Computed values

## rhombohedral AlZnAsSe (space group R3m, #160)
r2SCAN+rVV10 results
r2SCAN-BTE κ_l ∥ a at 300 K: 20.52 W/m-K
κ_L along b at 300 K (r2SCAN, phonon BTE): 20.52 W/m-K
c-axis phonon thermal conductivity κ_ph at T = 300 K (Boltzmann transport equation, r²SCAN meta-GGA): 16.62 W/m-K
Λ at κ_cum/κ_L = 0.5 (r2SCAN phonon BTE, 300 K): 91.2 nm
κ_L (avg., isotopically pure, 300 K, r2SCAN-BTE): 20.15 W/m-K
proportion of heat-carrying phonon scattering due to four-phonon interactions in an r2SCAN BTE calculation at 300 K: 12.4 %